Task: estimate the r2SCAN meta-GGA result for Cs2PoAt6 (Fm-3m, no. 225).
Answer: formation enthalpy -1.14 eV per atom

Q: What does DFT (PBEsol) give for a thin (10-10)-oriented layer of Y4PdZn2Al (film thickness ~7 Å, {211}-oriented with respect to the parent cubic axes, Sn in place of the outermost Al)?
A: The calculated VBM–CBM gap is 0.00 eV.

Q: What does HSE06 hybrid DFT give for a Hf5C4N(010) slab (Immm, no. 71) (4.6-Å-thick slab)?
A: The electronic density of states near the Fermi level (within about 0.2 eV) is 0.187 states/eV per atom.

Task: estimate the DFT-LDA result for the (11-20) surface of Ti4C2AsP (P-6m2) (7.8 Å film) (remark: doubtful: it includes the strain energy of another functional's geometry).
Answer: surface energy γ 2.50 J m⁻²